Simulation summary

Q: What does r2SCAN+U give for ScVO3 in Ibca?
A: The incompressibility is 195 GPa.

Q: What does r2SCAN meta-GGA give for CaSi₂O₅ in P1̄?
A: The incompressibility is 136 GPa.
In experiments on CaSi2O5 (titanite structure, A2/a, C2/c), the bulk modulus is 178.2 GPa (isothermal, high-pressure phase, K' fixed at 4, high-pressure X-ray diffraction).

Q: What does r2SCAN meta-GGA give for AlRuO4 in P21/c?
A: The incompressibility is 235 GPa.

Task: estimate the r2SCAN meta-GGA result for HfTa2N in I4/mmm.
Answer: incompressibility 229 GPa

Q: What does r2SCAN meta-GGA give for beta-LaSc₃(BO₃)₄ in R32?
A: The incompressibility is 160 GPa.

Task: estimate the r2SCAN meta-GGA result for Heusler ErCu₂In.
Answer: incompressibility 100 GPa

Task: estimate the r2SCAN meta-GGA result for YAsP₄ in P2₁/m.
Answer: incompressibility 69 GPa

Q: What does r2SCAN meta-GGA give for V5Ge2B in I4/mcm?
A: The incompressibility is 202 GPa.

Task: estimate the r2SCAN+rVV10 result for Pt₂S₃ in R3̄m.
Answer: incompressibility 59 GPa

Task: estimate the r2SCAN+rVV10 result for Bi₃InSe₆ in P2₁/m.
Answer: incompressibility 30 GPa

Task: estimate the r2SCAN meta-GGA result for Co₂ZrO₆ in P3̄1m.
Answer: incompressibility 238 GPa

Q: What does r2SCAN meta-GGA give for CuMnHfS₄ in Imma?
A: The incompressibility is 81 GPa.

Q: What does r2SCAN+D4 give for SiSe in Cmc2₁?
A: The incompressibility is 28 GPa.

Q: What does r2SCAN+rVV10 give for LiSn3Se4 in I4/mmm?
A: The incompressibility is 56 GPa.

Task: estimate the r2SCAN meta-GGA result for Co₈H in P3̄m1.
Answer: incompressibility 215 GPa

Task: estimate the r2SCAN meta-GGA result for DyCo₄B in P6/mmm.
Answer: incompressibility 169 GPa